When the etch step (*O)2SiF2 + ClF3(g) → (*O)SiF3 + *OClF2 (ClF3 breaking the Si-O back bond) on α-quartz SiO2(0001) with 9.7 geminal silanols per nm² (1.44 nm² cell) is calculated with r2SCAN+rVV10, the vacuum-aligned HOMO level of the starting slab is -8.17 eV, the vacuum-aligned LUMO level of the starting slab is -1.95 eV and the outward dipole moment of the cell with the products adsorbed, relative to the unreacted surface is -0.23 e Å.
When the reaction N-GaEt2* + NH3 + NH3 → N-GaEt(NH2)* + C2H6 + NH3 (co-reactant's ligand exchange; following N-H* + GaEt3 → N-GaEt2* + C2H6; the grafted Ga is bonded to one N and one NH2 of the surface) on β-Si₃N₄(0001) slab with 6.0 NH₂ and 6.0 NH surface sites per nm² (in-plane supercell area of 1.50 nm²) is calculated with r2SCAN+rVV10, the vacuum-referenced highest occupied level of the unreacted slab is -4.59 eV, the E_LUMO − E_vac of the slab before reaction is -0.75 eV and the change in the supercell dipole moment along the outward surface normal from the pre-reaction surface to the TS is 0.43 e Å.